Calculated properties

formula; space group; system; theory; result
Mg15BeSi16As24P8; P1, triclinic; (12-2)-oriented surface; r2SCAN meta-GGA; surface energy γ 0.77 J/m^2
Ba6Mo5BO23; P-1, triclinic; spin-restricted; r²SCAN+U; mass per unit volume 4.65 g/cm3
Lu5Co4Ge10; P4/mbm, tetragonal; -; r2SCAN meta-GGA; formation energy per atom -0.58 eV atom⁻¹
RbCa5Ta2Nb4O19; Pmc21; -; r2SCAN meta-GGA; mean atomic volume 13.2 Å³/atom